hexagonal Sn₃Pd₂(0001) surface [P6₃/mmc, No. 194], film 6.5 angstroms in thickness by r2SCAN (remark: doubtful) → electron work function 3.95 eV